We ran r2SCAN meta-GGA on As2FrNbO8 (C2/m) and found that its mean atomic volume is 18.4 Å³/atom.

When Pd8AlBi2 (C2/m) is calculated with r2SCAN meta-GGA, the Bader partial charge averaged over Pd sites is -0.38 e, the Bader partial charge averaged over Al sites is 1.88 e and the Bader partial charge averaged over Bi sites is 0.57 e.

We ran r2SCAN+U shifted to the HSE06 gap on F6MnSnV (P-31c) and found that its photon energy hν at the 1 per micron onset of direct absorption is 3.27 eV, its computed blueshift of the absorption onset from the bandgap is 0.35 eV, its photon energy hν at the 10 per micron onset of direct absorption is 4.66 eV, its direct contribution to the absorption coefficient at 589 nm is 0.00 per μm and its ideal solar cell efficiency for a 0.5 μm thick absorber with direct absorption only is 2.2 %.

We ran r2SCAN+U on rutile CrO2 (P42/mnm) and found that its magnitude of the O quadrupole coupling constant is 1.34 MHz and its highest nuclear quadrupole resonance frequency of oxygen is 0.397 MHz.

We ran r2SCAN meta-GGA on In2TiZr3 (Cmmm) and found that its ρλ along the worst axis is 30.4 ×10⁻¹⁶ Ω m².

We ran GW (G0W0 from r2SCAN) on Al4As3Sb (P-43m) and found that its computed E_g (direct) is 1.70 eV, its quasiparticle weight at the valence band maximum is 0.78, its renormalisation factor Z at the conduction-band minimum is 0.79, its computed energy gap including spin-orbit interaction is 1.57 eV and its computed minimum direct band gap with spin-orbit coupling is 1.57 eV.

We ran r2SCAN+U on O24P6SnW3 (P1) and found that its C11 is 109 GPa, its C12 is 17.4 GPa, its C13 is 46.3 GPa, its C22 is 111 GPa, its C23 is 50.0 GPa and its C33 is 75.6 GPa.

When AlCu2Y2 (P4/mbm) is calculated with r2SCAN meta-GGA, the mean atomic volume is 20.1 Å³/atom.

We ran r2SCAN+rVV10 on CaTe2 (I4/mcm) and found that its m_e* (DOS) is 2.5 m_e, its effective density of states at the conduction band edge at 300 K is 9.6e+19 per cm³, its CB1–CB2 separation is 0.44 eV, its m_h* is 0.33 m_e, its density of states effective mass of holes is 0.41 m_e and its valence band effective density of states N_v at 300 K is 6.7e+18 per cm³.

We ran HSE06 hybrid DFT on LaNbO6Te (P-1) and found that its computed E_g (direct) is 4.89 eV, its computed energy gap including spin-orbit interaction is 4.81 eV and its computed minimum direct band gap with spin-orbit coupling is 4.86 eV.

When Br2GdS2 (P-1) is calculated with HSE06 hybrid DFT, the computed E_g (direct) is 2.47 eV.

When In3SbSe2 (I4/mmm) is calculated with r2SCAN+rVV10, the ratio of absorption cross-section to particle volume for a small sphere suspended in water at wavelengths of 400 to 700 nm is 13 μm²/μm³ and the ratio of absorption cross-section to particle volume for a small sphere suspended in water at wavelengths of 700 to 1350 nm is 9.7 μm²/μm³.

We ran r2SCAN+U on C2CeNaO6 (Pmc21) and found that its magnetic moment on the cerium atom is 0.96 Bohr magnetons.

When AgAl2LiTe4 (I-4) is calculated with r2SCAN+rVV10, the C11 is 54.1 GPa, the C12 is 30.5 GPa, the C13 is 34.3 GPa, the C33 is 51.8 GPa, the C44 is 22.3 GPa and the C66 is 19.8 GPa.

When CoIr (C2/m) is calculated with r2SCAN meta-GGA, the absorptive part ε_2 of the interband dielectric function averaged from 800 to 2500 nm is 47.

When BaCrLaO6Ti (Pmma) is calculated with r2SCAN+U, the Cr–O nearest-neighbor distance is 1.94 angstrom, the Ti–O nearest-neighbor distance is 1.94 angstrom, the La–O nearest-neighbor distance is 2.59 angstrom and the Ba–O nearest-neighbor distance is 2.80 angstrom.

We ran r2SCAN meta-GGA on As4La2PtRh3 (P-4m2) and found that its EFG V_zz (La) is -0.62 ×10²¹ V/m², its (V_xx − V_yy)/V_zz at the La site is 0.33, its magnitude of the La quadrupole coupling constant is 3.08 MHz and its highest nuclear quadrupole resonance frequency of lanthanum is 0.652 MHz.

When In7Ir3 (Im-3m) is calculated with r2SCAN meta-GGA, the Ir–In nearest-neighbor distance is 2.77 angstrom.

We ran r2SCAN meta-GGA on CaIn5Mn (P4/mmm) and found that its colour parameter L* is 87, its CIE a* is -1, its b* coordinate in CIELAB colour space is 0.00 and its chroma (C*_ab) is 1.

We ran r2SCAN meta-GGA on CaIn(BO3)2 (R-3) and found that its N(E_F) is 0.27 per eV per atom.

When Fe2Ni3Rh3 (Pmmm) is calculated with r2SCAN meta-GGA (remark: metallic, and in good metals electrons carry most of the heat), the Pugh ratio (K/G) is 2.20, the longitudinal sound velocity is 5.93 km/s, the transverse speed of sound is 3.16 km/s, the average sound velocity is 3.53 km/s, the T_Debye is 454 K and the minimum lattice thermal conductivity is 1.3 W/mK.

When Cl6ISe6W (P-1) is calculated with r2SCAN+U+rVV10, the valence band effective density of states N_v at 300 K is 1.6e+20 per cm³, the E(VB) − E(VB−1) in the spin channel of the valence-band maximum is 0.14 eV and the absolute energy difference between the majority- and minority-spin VBMs is 0.06 eV.

We ran r2SCAN meta-GGA on CrPd8Pt2 (C2/m) and found that its N(E_F) including spin-orbit coupling is 1.40 per eV per atom.

When AgSe4Tl2U (P2/m) is calculated with r2SCAN+rVV10, the number of 5f electrons per uranium atom in filled states is 2.9, the centre of gravity of the occupied U 5f states with respect to the top of the valence band is -1.26 eV, the number of 4p electrons per selenium atom in filled states is 4.4 and the centre of gravity of the occupied Se 4p states with respect to the top of the valence band is -2.67 eV.

When Sc2Se6Tl3U (C2/m) is calculated with r2SCAN+rVV10, the net magnetic moment μ is 0.00 μB/atom.

When GaNb2Rh2Sb (I-42d) is calculated with r2SCAN meta-GGA, the bulk elastic modulus is 175 GPa.

We ran r2SCAN+U+rVV10 on AsI6TlV (P312) and found that its EFG V_zz (As) is 1.19 ×10²¹ V/m², its (V_xx − V_yy)/V_zz at the As site is 0.15, its magnitude of the As quadrupole coupling constant is 8.95 MHz, its highest nuclear quadrupole resonance frequency of arsenic is 4.49 MHz, its EFG V_zz (I) is 39.9 ×10²¹ V/m² and its (V_xx − V_yy)/V_zz at the I site is 0.90.

When GaPd2Sr8 (Cm) is calculated with r2SCAN meta-GGA, the μ_0M is 0.024 T and the spin polarisation at the Fermi level is -27 %.

We ran r2SCAN meta-GGA on Fe3Pt2Rh3 (Pmmm) and found that its ρλ along the worst axis is 12.6 ×10⁻¹⁶ Ω m² and its spin polarization of the current is -8 %.

When CaF6Ge (R-3) is calculated with r2SCAN meta-GGA, the valence-band separation E_v1 − E_v2 is 0.00 eV.

We ran r2SCAN meta-GGA on AgLaNiSi2 (P4/nmm) and found that its magnitude of the Ni quadrupole coupling constant is 4.77 MHz, its highest nuclear quadrupole resonance frequency of nickel is 2.39 MHz, its EFG V_zz (Ag) is -4.29 ×10²¹ V/m² and its (V_xx − V_yy)/V_zz at the Ag site is 0.00.

We ran r2SCAN meta-GGA on Fe2Ni3Rh (Cmmm) and found that its imaginary part of the interband dielectric function at 0.5 eV is 44, its imaginary part of the interband dielectric function at 0.75 eV is 37, its imaginary part of the interband dielectric function at 1 eV is 33, its imaginary part of the interband dielectric function at 1.25 eV is 34, its imaginary part of the interband dielectric function at 1.5 eV is 37 and its imaginary part of the interband dielectric function at 2 eV is 33.